V4Cr5 in C2/m by SevenNet-l3i5 (machine-learned potential) → ΔH_f -0.13 eV/atom
TiVRhGa in F-43m by MACE-MPA-0 (machine-learned potential) → ΔH_f -0.51 eV/atom
Sc2BiSbO8 in Immm by HSE06 → ΔH_f -2.20 eV/atom
RuIrCo3 in Imm2 by HSE06 (remark: doubtful: it includes the strain energy of another functional's geometry) → ΔH_f 0.11 eV/atom
InAlAsSb in R3m by r²SCAN → ΔH_f -0.31 eV/atom
Rh4Co4Hg4AlGa3 in P-43m by MACE-MPA-0 (machine-learned potential) → ΔH_f -0.01 eV/atom
InAu2SnBi in C2/m by SOGGA (remark: doubtful: it includes the strain energy of another functional's geometry) → ΔH_f -0.12 eV/atom
Rb2MgZnAu2Te4 in C222 by BLYP+D3(BJ) (remark: doubtful: it includes the strain energy of another functional's geometry) → ΔH_f -0.60 eV/atom
Hf2CuGa in Fm-3m by PET-OMat-S (machine-learned potential) → ΔH_f -0.27 eV/atom
Ac4Cd4AsP3O4 in I4mm by rSCAN (remark: doubtful: it includes the strain energy of another functional's geometry) → ΔH_f -2.01 eV/atom
Fr2PdH6 in Fm-3m by PBEsol → ΔH_f -0.25 eV/atom
RuAl3 in P42/mnm by HSE06 → ΔH_f -0.66 eV/atom